DFT results

When orthorhombic NaGdTaNbO7 (space group Imma) is calculated with r2SCAN, the computed energy band gap is 1.82 eV. We ran r2SCAN+rVV10 on a (110)-oriented tetragonal GaAlBi2 surface (space group I-42d) and found that its valence band maximum below the vacuum level is 4.33 eV. When rhombohedral WTe2 (space group R3m) is calculated with HSE06+D3, the static relative permittivity is 16.1. We ran r2SCAN on orthorhombic ScGe (space group Cmcm) and found that its E_f is -0.90 eV/atom. When Bi2ZnO4 (space group P4/ncc) is calculated with r2SCANh, the volume is 15.6 Å³/atom. When hexagonal LuHg2 (space group P6/mmm) is calculated with r2SCAN, the ρ is 14.00 g/cm3, the formation energy with respect to competing phases is 15 meV/atom and the D(E_F) is 0.50 per eV per atom. We ran r2SCAN on the (100) surface of Mn3Co4Ge (space group I4/mmm) and found that its work function φ is 4.45 eV. We ran HSE06 on YAlN2 (space group P3121) and found that its E_f is -1.52 eV/atom. We ran r2SCAN with the coupling to phonons on Sc3Zr2N4 (space group R-3m) and found that its Sommerfeld constant from r2SCAN with any spin-orbit coupling correction included is 9.32 mJ/(mol K²). We ran r2SCAN on orthorhombic Ag8BrCl (space group Amm2) and found that its ρ is 7.82 g/cm3, its formation energy with respect to competing phases is 55 meV/atom, its cohesive energy (E_coh) is 2.72 eV/atom and its D(E_F) is 0.19 per eV per atom. When Li2Ba3Fe4As6 (space group Immm) is calculated with r2SCAN+DMFT at 600 K with no U on the anions and a fixed double counting, paramagnetic, from the conductivity under 0.5 eV (remark: as a metal, which may be false), the DMFT plasma frequency from the optical conductivity below 0.5 eV is 2.77 eV. When orthorhombic CuHgAlTe3 (space group P222_1) is calculated with HSE06, the computed energy band gap is 1.17 eV. We ran r2SCAN on monoclinic Y2SbO4(AsO4) (space group P2/c) and found that its magnetic moment per atom is 0.00 Bohr magnetons per atom. We ran r2SCAN+U+rVV10 on triclinic CuMg4O5 (space group P-1) and found that its ρ is 4.31 g/cm3. We ran r2SCAN on monoclinic HgBe5I12 (space group C2) and found that its r2SCAN electronic dielectric constant is 3.61. We ran HSE06 on monoclinic Li2Mg2GaAlN4 (space group P2_1) and found that its computed minimum vertical gap between the valence and conduction bands is 4.05 eV and its computed fundamental gap including spin–orbit effects is 4.05 eV. We ran r2SCAN on the (103) surface of MgCoIrS4 (space group Imma) (no spin) and found that its γ_surf is 1.06 J m-2. We ran r2SCAN on cubic Tm8CAs6 (space group Fm-3m) (remark: 4f moments left out) and found that its maximum local moment m_max is 0.02 Bohr magnetons and its abs((N_↑ − N_↓)/(N_↑ + N_↓)) at E_F is 8 %. When a (011)-oriented orthorhombic La3RuN4S surface (space group Pnma) is calculated with r2SCAN, the γ_surf is 0.82 J m-2. When hexagonal Sr3Ir2O8 (space group P-6) is calculated with r2SCAN, the ρ is 6.99 g/cm3, the formation energy with respect to competing phases is 17 meV/atom and the cohesive energy (E_coh) is 5.23 eV/atom. When cubic LiRh2As (space group Fm-3m) (spin-orbit: if heavy) is calculated with r2SCAN, the r2SCAN square-wire resistivity ρ (w = 8 nm, T = 300 K, any SOC correction included) is 55.1 uOhm cm. We ran r2SCAN+rVV10 on tetragonal Nd2BiN2 (space group I4/mmm) and found that its modulus of elasticity in shear is 16 GPa and its E is 42 GPa. We ran r2SCAN on monoclinic Ca3(AsO4)2 (space group P2_1/c) and found that its magnetic moment per atom is 0.00 Bohr magnetons per atom. We ran r2SCAN+rVV10 on triclinic HgIn6Te4 (space group P-1) and found that its unscreened plasma frequency along a is 3.72 eV, its ω_p (E ∥ b) is 3.77 eV, its plasma frequency along the c axis is 3.45 eV and its ħω_p (largest principal component) is 3.89 eV.